First-principles data

* TiO2 in P42/mnm, rutile-type structure, in tension along [001], other stresses relaxed: r2SCAN (remark: past the first instability in r2SCAN) bond distance r_Ti–O (bond with the largest elongation, ε_tensile = 45%) 2.447 Å